DFT results

C18H5 (P2/m, No. 10) (carriers: holes) was studied in HSE06 hybrid DFT, where its HSE06 in-plane m*h,max/m*h,min equals 453.1 and its smaller eigenvalue of the HSE06 in-plane hole effective mass tensor equals 0.11 m0.